At the HSE level, Ir on Zr's site in amorphous ZrO2 (remark: this method missed its lab check; a learned potential made the glass) shows a spread (1σ) across sites of the vertical defect level above E_v for charge -3 to -2 of 0.47 eV.